Calculations on Rb2CuCl3 (space group Pnma) with HSE yield a computed energy band gap of 3.93 eV.
Calculations on C7H7BrO (space group P2_1) with r²SCAN+rVV10 yield an elastic constant C44 of 8.9 GPa, an elastic constant C55 of 5.9 GPa, an elastic constant C66 of 9.1 GPa, an elastic constant C15 of -0.2 GPa, an elastic constant C25 of 4.6 GPa and an elastic constant C35 of 0.2 GPa.